{"formula": "α-cristobalite SiO2 (101) with a trimethylsiloxy grafting density of 2.4 nm⁻² and a surface OH density of 2.4 nm⁻²", "case": "S atom (in Cl2OS; bonded to O and 2 Cl, and to C of the surface) of reacted SOCl2 (turned into CH3Cl2OS (with CH3 from the slab, on Si)), coverage 0.61 × 10¹⁴ cm⁻²", "xc": "r²SCAN ΔSCF on r²SCAN+rVV10 geometries", "remark": "its lab check passed, but had no case like this; one of several forms of this termination; other products may be lower; less sure, as electrons probably drifted into a level that the hole pulls down", "E_B(S 2p3/2) (adsorbate-free surface E_vac = 0, calibrated to one experimental line) [eV]": 171.70}
{"formula": "clean m-ZrO2(-111)", "case": "S atom (in CH3S; bonded to C, and to 2 Zr of the surface; accepting an H bond from O) of reacted MeSH (split into CH3S (on Zr) and H (on O)), coverage 0.75 × 10¹⁴ cm⁻²", "xc": "HSE06 ΔSCF on r²SCAN+rVV10 geometries", "remark": "its lab check passed, but had no case like this; other products may be lower", "E_B(S 2p3/2) (adsorbate-free surface E_vac = 0, calibrated to one experimental line) [eV]": 166.69}
{"formula": "a-Al2O3/a-InGa3Zn2O8 stack", "case": "added S atom (bonded to 1 O at 1.67 Å, 1 Al at 2.32 Å, 1 Zn at 2.55 Å and 1 In at 2.64 Å; 1.4 Å into the amorphous InGa3Zn2O8 from the interface) at an O vacancy with added S (charge +2; 1.4 Å into the amorphous InGa3Zn2O8 from the interface) in a stack", "xc": "PBEsol ΔSCF on HSE06 geometries", "remark": "atoms' shifts narrowly missed their lab check; one small model of the interface; includes a wider rearrangement of the stack; an unsure alignment; atoms move off their sites", "S 2p3/2 core-level binding energy referenced to the a-InGa3Zn2O8 VBM (calibrated against one experimental line) [eV]": 162.39}